transition-state theory on rev-vdW-DF2//r²SCAN+rVV10 (no better than guessing on published processes) gives the initial uptake of tricarbonyl(trimethylenemethane)ruthenium with no inhibitor on bare Ru(0001) versus amorphous Si3N4 with 4.3 F and 4.3 NH per nm² (precursor at 10 Pa) (remark: this method missed its lab check on sticking probabilities; first steps on ideal surfaces, not a film's selectivity; one patch of a glass that a learned potential made; the limits are for a further step that takes 1 s or no time; the slab has a lower form; this approach missed its lab check on selectivity; uptake on Ru(0001) may be too high; uptake on fluorinated Si3N4 may be too low) a lower limit of log10 of the uptake rate on Ru(0001) over that on fluorinated Si3N4 (250 °C) of 13.3, a lower limit of log10 of the uptake rate on Ru(0001) over that on fluorinated Si3N4 (350 °C) of 11.9, a upper limit of log10 of the uptake rate on Ru(0001) over that on fluorinated Si3N4 (250 °C) of 16.2 and a upper limit of log10 of the uptake rate on Ru(0001) over that on fluorinated Si3N4 (350 °C) of 15.1.